Q: What does DFT-PBEsol give for a neutral yttrium-on-indium antisite (site 2 of 2) in Y3In2Al2GaN8 in Cm, #8 (32-atom cell, from the pure elements)?
A: The E_f is -3.94 eV.

Q: What does RPBE give for a neutral Al vacancy in ScAlN2 in C2/m (under +1% of biaxial strain in the (11-20) plane ({110} on the underlying cubic axes), 36-atom cell, from the pure elements) (remark: doubtful: it includes the strain energy of another functional's geometry)?
A: The E_f is 7.41 eV.

Q: What does r²SCAN+rVV10 give for a neutral V vacancy in MnVC2 in P-6m2 (36-atom cell, from the pure elements) (remark: doubtful: it includes the strain energy of another functional's geometry)?
A: The E_f is 4.36 eV.

Task: estimate the DFT-PBE result for a neutral vacant tellurium site (site 2 of 4) in MgCd3Te4 in P3m1, #156 (32-atom cell, from the pure elements).
Answer: E_f 2.43 eV